| formula | space group | case | theory | remark | result |
|---|---|---|---|---|---|
| orthorhombic Ba<sub>2</sub>SnTiO<sub>6</sub> | Amm2, #38 | +1.5% uniaxial strain along [001] | HSE06+D3(BJ) | - | calculated band-gap energy 3.9 eV |
| cubic AlIn<sub>3</sub>N<sub>4</sub> | Pm-3m, #221 | on the lattice of ScIn3N4 | GGA-PBE | - | average distance from each atom to its closest neighbor 2.334 Å; ⟨d⟩ from the Al site to its 6 NNs 2.334 Å |
| hexagonal ScVO<sub>2</sub>Se<sub>2</sub> | P-6m2, #187 | - | DFT-LDA | doubtful: it includes the strain energy of another functional's geometry | ΔH<sub>f</sub> -1.4 eV/atom |
| rhombohedral Li<sub>2</sub>TaNbO<sub>6</sub> | R-3, #148 | - | WC | - | CBM effective mass 0.62 mₑ |